| Compound | Case | Functional | Remark | Areal density of contacts between oxygen in the film and titanium in the electrode [per nm²] | Minimum O(film)–Ti(electrode) interatomic distance d_min [angstrom] | Interatomic distance averaged over O(film)···Ti(electrode) contacts [angstrom] | Areal density of contacts between zirconium in the film and titanium in the electrode [per nm²] | Minimum Zr(film)–Ti(electrode) interatomic distance d_min [angstrom] | Interatomic distance averaged over Zr(film)···Ti(electrode) contacts [angstrom] |
|---|---|---|---|---|---|---|---|---|---|
| a shorted capacitor of polar (Pca21) ZrO2 (001) between Ti-ended TiN(111) electrodes | 8 cation planes thick, rock-salt TiN strained to fit the film, abrupt single-domain model, polarization counted from cubic fluorite, with 1/2 O added for each outermost cation at its top interface, polarized away from the top interface, at the interface that the polarization points toward | r²SCAN+rVV10 | not checked against measurements; the film reconstructed here | 22.5 | 2.01 | 2.15 | 22.5 | 2.74 | 3.20 |